First-principles data

| Compound | Symmetry | Case | Functional | Remark | Result |
|---|---|---|---|---|---|
| C | #227 | zirconium at a substitutional site, charge q = 0, n$_{def}$ = 1×10²⁰ cm⁻³ | r2SCAN + T-matrix and Boltzmann transport | this method missed its lab check | ⟨τ$_{ph}$-def⁻¹⟩ at 4 THz (mass difference only) 2.9 ns⁻¹; ⟨τ$_{ph}$-def⁻¹⟩ at 6 THz (mass difference only) 32 ns⁻¹; ⟨τ$_{ph}$-def⁻¹⟩ at 8 THz (mass difference only) 480 ns⁻¹; ⟨τ$_{ph}$-def⁻¹⟩ at 12 THz (mass difference only) 150 ns⁻¹; ⟨τ$_{ph}$-def⁻¹⟩ at 16 THz (mass difference only) 66 ns⁻¹; ⟨τ$_{ph}$-def⁻¹⟩ at 24 THz (mass difference only) 76 ns⁻¹ |
| wurtzite AlN | P63mc | C on Al's site, charge +1, no free-carrier scattering, 1e20 defects/cm³ | HSE06 (partly with r2SCAN force constants) + T-matrix and Boltzmann transport | the same calculation in r2SCAN missed its lab check on dopants that give free carriers | ⟨τ$_{ph}$-def⁻¹⟩ at 2 THz (mass difference only) 0.034 ns⁻¹; ⟨τ$_{ph}$-def⁻¹⟩ at 3 THz (mass difference only) 0.17 ns⁻¹; ⟨τ$_{ph}$-def⁻¹⟩ at 4 THz (mass difference only) 0.52 ns⁻¹; ⟨τ$_{ph}$-def⁻¹⟩ at 6 THz (mass difference only) 2.7 ns⁻¹; ⟨τ$_{ph}$-def⁻¹⟩ at 8 THz (mass difference only) 16 ns⁻¹; ⟨τ$_{ph}$-def⁻¹⟩ at 12 THz (mass difference only) 57 ns⁻¹ |
| α-Al$_{2}$O$_{3}$ | #167 | phosphorus dopant on an oxygen site, charge -1, defect conc. 1E20 cm-3, w/o free-carrier scattering | PBEsol (partly with r2SCAN force constants) + T-matrix and Boltzmann transport | the same calculation in r2SCAN missed its lab check on dopants that give free carriers | ⟨τ$_{ph}$-def⁻¹⟩ at 2 THz (mass difference only) 0.025 ns⁻¹; ⟨τ$_{ph}$-def⁻¹⟩ at 3 THz (mass difference only) 0.14 ns⁻¹; ⟨τ$_{ph}$-def⁻¹⟩ at 4 THz (mass difference only) 0.49 ns⁻¹; ⟨τ$_{ph}$-def⁻¹⟩ at 6 THz (mass difference only) 4.1 ns⁻¹; ⟨τ$_{ph}$-def⁻¹⟩ at 8 THz (mass difference only) 14 ns⁻¹; ⟨τ$_{ph}$-def⁻¹⟩ at 12 THz (mass difference only) 27 ns⁻¹ |
| zinc-blende GaAs | - | zirconium dopant on a gallium site, charge +1, defect conc. 1E20 cm-3, w/o free-carrier scattering | r2SCAN + T-matrix and Boltzmann transport | this method missed its lab check on dopants that give free carriers | ⟨τ$_{ph}$-def⁻¹⟩ at 0.5 THz (mass difference only) 0.0011 ns⁻¹; ⟨τ$_{ph}$-def⁻¹⟩ at 1 THz (mass difference only) 0.022 ns⁻¹; ⟨τ$_{ph}$-def⁻¹⟩ at 1.5 THz (mass difference only) 0.20 ns⁻¹; ⟨τ$_{ph}$-def⁻¹⟩ at 2 THz (mass difference only) 2.0 ns⁻¹; ⟨τ$_{ph}$-def⁻¹⟩ at 3 THz (mass difference only) 3.0 ns⁻¹; ⟨τ$_{ph}$-def⁻¹⟩ at 4 THz (mass difference only) 0.55 ns⁻¹ |
| β-Ga$_{2}$O$_{3}$ | #12 | selenium dopant on an oxygen site, 1×10²⁰ cm⁻³ neutral defects on three-coordinate oxygen sites bonded to two octahedral gallium atoms | r2SCAN + T-matrix and Boltzmann transport | this method missed its lab check | ⟨τ$_{ph}$-def⁻¹⟩ at 1.5 THz (mass difference only) 0.39 ns⁻¹; ⟨τ$_{ph}$-def⁻¹⟩ at 2 THz (mass difference only) 1.7 ns⁻¹; ⟨τ$_{ph}$-def⁻¹⟩ at 3 THz (mass difference only) 21 ns⁻¹; ⟨τ$_{ph}$-def⁻¹⟩ at 4 THz (mass difference only) 27 ns⁻¹; ⟨τ$_{ph}$-def⁻¹⟩ at 6 THz (mass difference only) 26 ns⁻¹ |
| wurtzite GaN | #186 | arsenic dopant on a nitrogen site, charge q = 0, n$_{def}$ = 1×10²⁰ cm⁻³ | r2SCAN + T-matrix and Boltzmann transport | this method missed its lab check | ⟨τ$_{ph}$-def⁻¹⟩ at 1 THz (mass difference only) 0.035 ns⁻¹; ⟨τ$_{ph}$-def⁻¹⟩ at 1.5 THz (mass difference only) 0.19 ns⁻¹; ⟨τ$_{ph}$-def⁻¹⟩ at 2 THz (mass difference only) 0.66 ns⁻¹; ⟨τ$_{ph}$-def⁻¹⟩ at 3 THz (mass difference only) 4.7 ns⁻¹; ⟨τ$_{ph}$-def⁻¹⟩ at 4 THz (mass difference only) 25 ns⁻¹; ⟨τ$_{ph}$-def⁻¹⟩ at 6 THz (mass difference only) 12 ns⁻¹ |
| cassiterite (SnO$_{2}$) | - | platinum dopant on a tin site, charge q = 0, n$_{def}$ = 1×10²⁰ cm⁻³ | r2SCAN + T-matrix and Boltzmann transport | this method missed its lab check | ⟨τ$_{ph}$-def⁻¹⟩ at 1.5 THz (mass difference only) 0.44 ns⁻¹; ⟨τ$_{ph}$-def⁻¹⟩ at 2 THz (mass difference only) 2.0 ns⁻¹; ⟨τ$_{ph}$-def⁻¹⟩ at 3 THz (mass difference only) 29 ns⁻¹; ⟨τ$_{ph}$-def⁻¹⟩ at 4 THz (mass difference only) 22 ns⁻¹; ⟨τ$_{ph}$-def⁻¹⟩ at 6 THz (mass difference only) 16 ns⁻¹; ⟨τ$_{ph}$-def⁻¹⟩ at 8 THz (mass difference only) 13 ns⁻¹ |
| 3C-SiC | F-43m | Nb on C's site, charge +3, Nb relaxed off the site, like an interstitial beside a vacancy, no free-carrier scattering, 1e20 defects/cm³ | PBEsol (partly with r2SCAN force constants) + T-matrix and Boltzmann transport | the same calculation in r2SCAN missed its lab check on dopants that give free carriers | ⟨τ$_{ph}$-def⁻¹⟩ at 2 THz (mass difference only) 0.78 ns⁻¹; ⟨τ$_{ph}$-def⁻¹⟩ at 3 THz (mass difference only) 5.9 ns⁻¹; ⟨τ$_{ph}$-def⁻¹⟩ at 4 THz (mass difference only) 38 ns⁻¹; ⟨τ$_{ph}$-def⁻¹⟩ at 6 THz (mass difference only) 290 ns⁻¹; ⟨τ$_{ph}$-def⁻¹⟩ at 8 THz (mass difference only) 83 ns⁻¹; ⟨τ$_{ph}$-def⁻¹⟩ at 12 THz (mass difference only) 78 ns⁻¹ |
| zinc-blende AlAs | #216 | boron dopant on an aluminum site, charge q = 0, n$_{def}$ = 1×10²⁰ cm⁻³ | PBEsol (partly with r2SCAN force constants) + T-matrix and Boltzmann transport | the same calculation in r2SCAN missed its lab check | ⟨τ$_{ph}$-def⁻¹⟩ at 0.5 THz (mass difference only) 0.00091 ns⁻¹; ⟨τ$_{ph}$-def⁻¹⟩ at 1 THz (mass difference only) 0.016 ns⁻¹; ⟨τ$_{ph}$-def⁻¹⟩ at 1.5 THz (mass difference only) 0.10 ns⁻¹; ⟨τ$_{ph}$-def⁻¹⟩ at 2 THz (mass difference only) 0.54 ns⁻¹; ⟨τ$_{ph}$-def⁻¹⟩ at 3 THz (mass difference only) 4.6 ns⁻¹; ⟨τ$_{ph}$-def⁻¹⟩ at 4 THz (mass difference only) 5.7 ns⁻¹ |
| zinc-blende AlP | #216 | boron dopant on a phosphorus site, charge -2, defect conc. 1E20 cm-3, w/o free-carrier scattering | r2SCAN + T-matrix and Boltzmann transport | this method missed its lab check on dopants that give free carriers | ⟨τ$_{ph}$-def⁻¹⟩ at 1 THz (mass difference only) 0.018 ns⁻¹; ⟨τ$_{ph}$-def⁻¹⟩ at 1.5 THz (mass difference only) 0.094 ns⁻¹; ⟨τ$_{ph}$-def⁻¹⟩ at 2 THz (mass difference only) 0.31 ns⁻¹; ⟨τ$_{ph}$-def⁻¹⟩ at 3 THz (mass difference only) 1.9 ns⁻¹; ⟨τ$_{ph}$-def⁻¹⟩ at 4 THz (mass difference only) 9.0 ns⁻¹; ⟨τ$_{ph}$-def⁻¹⟩ at 6 THz (mass difference only) 27 ns⁻¹ |
| rutile GeO$_{2}$ | #136 | phosphorus dopant on a germanium site, charge +1, defect conc. 1E20 cm-3, w/o free-carrier scattering | PBEsol (partly with r2SCAN force constants) + T-matrix and Boltzmann transport | the same calculation in r2SCAN missed its lab check on dopants that give free carriers | ⟨τ$_{ph}$-def⁻¹⟩ at 1.5 THz (mass difference only) 0.060 ns⁻¹; ⟨τ$_{ph}$-def⁻¹⟩ at 2 THz (mass difference only) 0.19 ns⁻¹; ⟨τ$_{ph}$-def⁻¹⟩ at 3 THz (mass difference only) 1.0 ns⁻¹; ⟨τ$_{ph}$-def⁻¹⟩ at 4 THz (mass difference only) 4.3 ns⁻¹; ⟨τ$_{ph}$-def⁻¹⟩ at 6 THz (mass difference only) 26 ns⁻¹; ⟨τ$_{ph}$-def⁻¹⟩ at 8 THz (mass difference only) 33 ns⁻¹ |
| zinc-blende ZnSe | F-43m | Sn on Zn's site, charge +2, no free-carrier scattering, 1e20 defects/cm³ | HSE06 (partly with r2SCAN force constants) + T-matrix and Boltzmann transport | the same calculation in r2SCAN missed its lab check on dopants that give free carriers; the change in the bonds probably reaches beyond the atoms calculated | ⟨τ$_{ph}$-def⁻¹⟩ at 0.5 THz (mass difference only) 0.013 ns⁻¹; ⟨τ$_{ph}$-def⁻¹⟩ at 1 THz (mass difference only) 0.38 ns⁻¹; ⟨τ$_{ph}$-def⁻¹⟩ at 1.5 THz (mass difference only) 7.2 ns⁻¹; ⟨τ$_{ph}$-def⁻¹⟩ at 2 THz (mass difference only) 20 ns⁻¹; ⟨τ$_{ph}$-def⁻¹⟩ at 3 THz (mass difference only) 11 ns⁻¹ |